Computed values

r2SCAN-D4/SMD//B3LYP-D4 predicts that the solution reaction H$_2$O + ZrF$_3$(OSi(OH)$_3$) → Si(OH)$_4$ + ZrF$_3$(OH) (solvent: water) (purely implicit solvation in pure water, undissociated molecules at 1 M) (remark: checked against only a few measurements) has a Gibbs free energy of reaction at 25 °C of 1.5 kJ/mol.
harmonic transition-state theory on RPBE//rev-vdW-DF2 predicts that the surface dissociation step C$_2$H$_6$* + * → C$_2$H$_5$* + H* on Al/Ru-terminated RuAl(110) has a log10 of the backward rate constant in site⁻¹ s⁻¹ at 300 °C and unit coverages of 8.9 and a log10 of the reactive sticking coefficient at 300 °C of -9.3.
LAK on r2SCAN geometries predicts that a Ga atom (bonded to 4 O; 2.91 Å from the defect) at an O vacancy holding one H (charge -1; as H on metal; the missing O was bonded to 3 Ga; nearest metals Ga at 1.9 Å, Ga at 2.2 Å, Ga at 2.5 Å, Ga at 2.5 Å and Ga at 2.9 Å) in amorphous In-Ga oxide (In:Ga = 1:2) (remark: such values missed their lab check; a learned potential made the glass; metals trap two of the electrons, and in HSE06 such forms are almost never as stable as charge +1; includes a lasting rearrangement of the glass) has a C_Q (e²qQ/h) of ⁷¹Ga of -19.7 MHz.
r2SCAN+rVV10 on rev-vdW-DF2 geometries gives an ordered monolayer of the carboxylic acid C13H26O2 (R-COOH → RCOO* + ½ H2, R = dodecyl) on bare θ-TaN(0001), Ta termination (molecules packed at 4.48 per nm², 1 to a cell) (remark: this kind of calculation missed its lab check; such changes were mostly too negative; a carboxylate has bent over, and binds through its carbon too) a ΔΦ of -2.55 eV.
HSE06 on r2SCAN+rVV10 geometries predicts that polar orthorhombic (Pca21) ZrO2 with C on 3.12% of the anion sites and compensating vacancies on 3.12% of the O sites (stress-free, Zr32C2O60 cell, lowest unconstrained path found for polarization reversal in 32 formula units) (remark: not checked against measurements; its saddle is one of uniform reversal) has an energy barrier for polarization reversal of 43.7 meV per formula unit.
DD-PBE0 on HSE06 geometries gives a complex of a silicon dopant on an aluminum site and interstitial hydrogen in θ-alumina (C2/m, No. 12) (charge +1, spin 1/2, on the Al site with 4 O at a mean 1.77 Å, about C1 symmetry, nucleus: O with 1 Si at 1.66 Å and 2 Al at 1.91 to 1.96 Å, 2.16 Å from the atom with the most spin) (remark: this charge is never the stable one) an a$_{iso}$(¹⁷O) of -54.6 MHz, an axial component of the ¹⁷O hyperfine tensor, (A∥ − A$_{iso}$)/2 of -9.99 MHz and a spin density integrated over the atom's Voronoi cell of 0.057 electrons.
PBEsol ΔSCF on HSE06 geometries predicts that a Si atom (bonded to 3 O at 1.63 to 1.70 Å and 1 Al at 2.53 Å; bonded to the added Al; at the interface) at an O vacancy with 2 Al in place of Hf and Zr beside it (charge -2; 1.0 Å into the orthorhombic Hf0.5Zr0.5O2 from the interface) in a stack of Hf$_{0.5}$Zr$_{0.5}$O$_2$ (orthorhombic, (100) orientation) on SiO$_2$ (amorphous) (remark: atoms' shifts narrowly missed their lab check; one small model of the interface; the alloy is an ordered stand-in; the frozen core made Si's shifts 12% too large in test molecules) has a defect-induced shift in the Si 2p binding energy of the same atom of -1.77 eV, a Si 2p ΔBE, initial-state part (with defect minus without, same atom) of -1.39 eV and a final-state relaxation contribution to the Si 2p BE shift vs. the same atom with no defect of -0.38 eV.
PBEsol on HSE06 geometries gives Nb on Hf's site next to Si on Hf's site in monoclinic HfO2 (P21/c) (charge -1, spin 1, about C1 symmetry, nucleus: O with 3 Hf at 2.11 to 2.24 Å and 1 Nb at 2.22 Å, 2.22 Å from the atom with the most spin) an a$_{iso}$(¹⁷O) of 1.36 MHz, an axial component of the ¹⁷O hyperfine tensor, (A∥ − A$_{iso}$)/2 of 1.83 MHz, a ¹⁷O quadrupole coupling constant of -0.91 MHz and a spin density integrated over the atom's Voronoi cell of 0.073 electrons.
HSE06 gives a complex of an aluminum dopant on an indium site and a molybdenum dopant on an indium site in bixbyite indium oxide (most stable configuration of each charge state) (remark: an unsure charge correction; not checked against measurements) a charge-state +3 relaxation volume, Fermi level pinned to the valence band edge of -9.3 Å³ and a V$_{rel}$ (q = +3, E$_F$ = CBM) of 8.5 Å³.
transition-state theory on rev-vdW-DF2//r2SCAN+rVV10 gives the reaction H2O → OH* + H* (dissociative adsorption) on bare InP film surface, (110) orientation (surface cell area 1.47 nm²) (remark: r2SCAN+rVV10 missed its lab check on barriers) a log10 of the reaction rate per free site in s⁻¹ from the gas at 1 Torr and 100 °C of -3.3, a log10 of the reaction rate per free site in s⁻¹ from the gas at 1 Torr and 200 °C of -2.1, a log10 of the reaction rate per free site in s⁻¹ from the gas at 1 Torr and 300 °C of -1.4, a log10 of the reaction rate per free site in s⁻¹ from the gas at 1 Torr and 400 °C of -0.8, a log10(k/s⁻¹) from the adsorbed state at 100 °C of -3.2 and a log10(k/s⁻¹) from the adsorbed state at 200 °C of 0.1.
optB88-vdW//rev-vdW-DF2 predicts that MoOCl$_4$(ads) on Si-precovered Mo(321) with an Si areal density of 5.4 × 10^14 cm⁻² (1.11 nm² surface supercell) (remark: the same calculation in rev-vdW-DF2 missed its lab check on clean surfaces; it may split as it lands) has an adsorption energy (negative values indicate binding) of -4.37 eV and a change in adsorption energy relative to the clean surface (positive = weaker binding) of 2.42 eV.
RPBE//r2SCAN+rVV10 predicts that a neutral Bi atom on Si's site in H-covered Si(001)-2×1, strained by −3.0% in its plane (2.22 nm² cell) (remark: r2SCAN+rVV10 missed its lab check; a state is metallic, and so sensitive to the k-mesh; the dopant has lost some of that site's bonds) has a segregation energy from the ninth atomic layer to the top atomic layer (negative if favourable) of -0.26 eV.